First-principles data

Zr2Co2Ga (space group C2/c) by DFT-r2SCAN -> quadrupole coupling size (Co) 22.6 MHz, highest NQR line (Co) 4.62 MHz, field gradient Vzz (Ga) -5.25 ×10²¹ V/m², field gradient's asymmetry (Ga) 0.20, quadrupole coupling size (Ga) 21.7 MHz, highest NQR line (Ga) 10.9 MHz
CrFe₁₄Al (space group P4/mmm) by DFT-r2SCAN -> quadrupole coupling size (Al) 0.718 MHz, highest NQR line (Al) 0.215 MHz
SrTaSbO₆ (space group P3̄1c) by DFT-r2SCAN -> quadrupole coupling size (Ta) 856 MHz, highest NQR line (Ta) 183 MHz, field gradient Vzz (Sb) 1.17 ×10²¹ V/m², field gradient's asymmetry (Sb) 0.00, quadrupole coupling size (Sb) 15.3 MHz, highest NQR line (Sb) 4.59 MHz
Sc₂Zr₂BiSb (space group I4mm) by DFT-r2SCAN -> quadrupole coupling size (Bi) 32.6 MHz, highest NQR line (Bi) 5.44 MHz, field gradient Vzz (Sb) -1.78 ×10²¹ V/m², field gradient's asymmetry (Sb) 0.00, quadrupole coupling size (Sb) 23.3 MHz, highest NQR line (Sb) 6.99 MHz
ScCo₂BC (space group Cmcm) by DFT-r2SCAN -> quadrupole coupling size (Co) 53.8 MHz, highest NQR line (Co) 10.9 MHz, field gradient Vzz (B) 0.71 ×10²¹ V/m², field gradient's asymmetry (B) 0.06, quadrupole coupling size (B) 0.694 MHz, highest NQR line (B) 0.347 MHz
MgHf₂Zn₂ (space group P4/mbm) by DFT-r2SCAN -> quadrupole coupling size (Hf) 1645 MHz, highest NQR line (Hf) 352 MHz, field gradient Vzz (Zn) -2.18 ×10²¹ V/m², field gradient's asymmetry (Zn) 0.10, quadrupole coupling size (Zn) 6.42 MHz, highest NQR line (Zn) 1.92 MHz
Rb₃CrNp₃Se₈ (space group R3̄m) by r²SCAN+rVV10 -> quadrupole coupling size (Cr) 3.50 MHz, highest NQR line (Cr) 1.75 MHz
Mg₃Pd₃Ga (space group R3̄m) by DFT-r2SCAN -> quadrupole coupling size (Pd) 130 MHz, highest NQR line (Pd) 38.8 MHz, field gradient Vzz (Ga) 6.45 ×10²¹ V/m², field gradient's asymmetry (Ga) 0.00, quadrupole coupling size (Ga) 26.7 MHz, highest NQR line (Ga) 13.3 MHz
CsNa₂Cl₃ (space group Immm) by r²SCAN+rVV10 -> quadrupole coupling size (Na) 0.937 MHz, highest NQR line (Na) 0.476 MHz
HfGa2Al (space group I4/mmm) by DFT-r2SCAN -> quadrupole coupling size (Ga) 20.8 MHz, highest NQR line (Ga) 10.4 MHz, field gradient Vzz (Al) 4.10 ×10²¹ V/m², field gradient's asymmetry (Al) 0.00, quadrupole coupling size (Al) 14.5 MHz, highest NQR line (Al) 4.36 MHz
potassium manganese trichloride (KMnCl₃) (space group Pnma) by r²SCAN+U -> quadrupole coupling size (Mn) 1.93 MHz, highest NQR line (Mn) 0.548 MHz
SrMn₂O₄ (space group Pbcm) by r²SCAN+U -> quadrupole coupling size (Mn) 46.4 MHz, highest NQR line (Mn) 13.6 MHz
TaMoSe₂S₂ (space group P6̄m2) by r²SCAN+rVV10 -> quadrupole coupling size (S) 5.33 MHz, highest NQR line (S) 2.67 MHz
C₈H₂₀AlNO (space group P1̄) by r²SCAN+rVV10 -> quadrupole coupling size (Al) 22.7 MHz, highest NQR line (Al) 6.12 MHz, field gradient Vzz (O) 20.3 ×10²¹ V/m², field gradient's asymmetry (O) 0.41, quadrupole coupling size (O) 12.5 MHz, highest NQR line (O) 3.65 MHz
CuCr2PuO8 (space group Cmmm) by r²SCAN+U -> quadrupole coupling size (Cr) 15.8 MHz, highest NQR line (Cr) 8.71 MHz
C12H16F6N2O4V2 (space group P-1) by r²SCAN+rVV10 -> quadrupole coupling size (V) 3.95 MHz, highest NQR line (V) 0.843 MHz
SrCaNp2O8 (space group C2/m) by r²SCAN+U -> quadrupole coupling size (Ca) 2.49 MHz, highest NQR line (Ca) 0.524 MHz
La₃BeSbS₇ (space group P6₃) by DFT-r2SCAN -> quadrupole coupling size (Be) 0.162 MHz, highest NQR line (Be) 0.081 MHz, field gradient Vzz (Sb) -11.2 ×10²¹ V/m², field gradient's asymmetry (Sb) 0.00, quadrupole coupling size (Sb) 147 MHz, highest NQR line (Sb) 44.0 MHz
Mg₁₄CrZn (space group Amm2) by DFT-r2SCAN -> quadrupole coupling size (Zn) 3.85 MHz, highest NQR line (Zn) 1.15 MHz
Ca2AlNbO6 (space group I4/m) by DFT-r2SCAN -> quadrupole coupling size (Al) 0.232 MHz, highest NQR line (Al) 0.069 MHz, field gradient Vzz (Nb) 0.71 ×10²¹ V/m², field gradient's asymmetry (Nb) 0.00, quadrupole coupling size (Nb) 5.48 MHz, highest NQR line (Nb) 0.914 MHz
KNaMoS₄ (space group P2₁/m) by r²SCAN+rVV10 -> quadrupole coupling size (Na) 1.22 MHz, highest NQR line (Na) 0.628 MHz, field gradient Vzz (Mo) 2.21 ×10²¹ V/m², field gradient's asymmetry (Mo) 0.48, quadrupole coupling size (Mo) 1.18 MHz, highest NQR line (Mo) 0.339 MHz
Na2Tm2B2TeO10 (space group P21/c) by DFT-r2SCAN -> quadrupole coupling size (B) 2.64 MHz, highest NQR line (B) 1.36 MHz, field gradient Vzz (Te) 15.5 ×10²¹ V/m², field gradient's asymmetry (Te) 0.30
LaPdAuSn₂ (space group P2₁/m) by DFT-r2SCAN -> quadrupole coupling size (Pd) 16.9 MHz, highest NQR line (Pd) 4.76 MHz
TaMnNi₂ (space group P4/mmm) by DFT-r2SCAN -> quadrupole coupling size (Mn) 10.6 MHz, highest NQR line (Mn) 3.17 MHz, field gradient Vzz (Ni) 2.30 ×10²¹ V/m², field gradient's asymmetry (Ni) 0.09, quadrupole coupling size (Ni) 9.00 MHz, highest NQR line (Ni) 4.51 MHz
RbCeMnS3 (space group Cmcm) by r²SCAN+rVV10 -> quadrupole coupling size (Mn) 31.7 MHz, highest NQR line (Mn) 9.27 MHz
Sc4RuInGa2 (space group R-3m) by DFT-r2SCAN -> quadrupole coupling size (In) 87.5 MHz, highest NQR line (In) 14.6 MHz, field gradient Vzz (Ga) 1.55 ×10²¹ V/m², field gradient's asymmetry (Ga) 0.00, quadrupole coupling size (Ga) 6.41 MHz, highest NQR line (Ga) 3.20 MHz
Ba₂HfP₂N₆ (space group R3̄m) by DFT-r2SCAN -> quadrupole coupling size (Hf) 247 MHz, highest NQR line (Hf) 52.9 MHz, field gradient Vzz (P) 10.0 ×10²¹ V/m², field gradient's asymmetry (P) 0.00, field gradient Vzz (N) -4.04 ×10²¹ V/m², field gradient's asymmetry (N) 0.25
Tl₂PaTaO₈ (space group Cmmm) by DFT-r2SCAN -> quadrupole coupling size (Ta) 1085 MHz, highest NQR line (Ta) 230 MHz
TaNbO₄ (space group I4₁md) by DFT-r2SCAN -> quadrupole coupling size (Nb) 15.8 MHz, highest NQR line (Nb) 2.60 MHz
La₆BiSb₃As₂ (space group C2/m) by r²SCAN+rVV10 -> quadrupole coupling size (As) 4.24 MHz, highest NQR line (As) 2.40 MHz
thortveitite-type copper diarsenate by r²SCAN+U -> quadrupole coupling size (As) 112 MHz, highest NQR line (As) 56.2 MHz
SrThN₂ (space group R3̄m) by DFT-r2SCAN -> quadrupole coupling size (Th) 2637 MHz, highest NQR line (Th) 791 MHz, field gradient Vzz (N) 1.07 ×10²¹ V/m², field gradient's asymmetry (N) 0.00, quadrupole coupling size (N) 0.530 MHz, highest NQR line (N) 0.397 MHz